First-principles data

an isolated system of one neutral strontium atom and one neutral iodine atom (energetically most favorable electronic state identified) was studied in scalar-relativistic r²SCAN, where its ε_HOMO(R = 0.35 Å) equals -4.03 eV, its ε_HOMO(R = 0.4 Å) equals -3.73 eV, its ε_HOMO(R = 0.45 Å) equals -4.04 eV, its ε_HOMO(R = 0.5 Å) equals -4.54 eV, its ε_HOMO(R = 0.6 Å) equals -4.10 eV and its ε_HOMO(R = 0.7 Å) equals -3.40 eV.

Within HSE, a N self-interstitial (Nᵢ) in zinc blende BN (charge 0, spin 1/2, about D2 symmetry, nucleus: B with 4 N at 1.55 to 1.56 Å, 6.03 Å from the atom with the most spin, mean of 4 alike) (remark: in a test radical the isotropic part was over 25% off the all-electron value) is found to have an isotropic component of the boron-11 hyperfine interaction of 1.76 MHz and a ¹¹B anisotropic hyperfine constant b (A∥ = a + 2b) of 0.09 MHz.

Within ωB97M-V//r²SCAN+rVV10, HBr adsorbate on a clean bixbyite Y₂O₃(111) slab (associative (non-dissociative) adsorption at 0.52 nm⁻²) (remark: not checked against measurements; at best metastable, as a reacted form is lower in r2SCAN+rVV10) is found to have an E_ads (negative for stable adsorption) of -0.52 eV.

Within HISS, an O vacancy holding two H in amorphous In-Ga-Zn oxide (In:Ga:Zn = 10:1:1) (remark: a learned potential made the glass; not checked against measurements) is found to have a standard deviation of the (+2/0) charge transition level over sites of 0.18 eV and a std. dev. of ε(+2/0) across sites, each charge state taken after any hop to lower energy of 0.21 eV.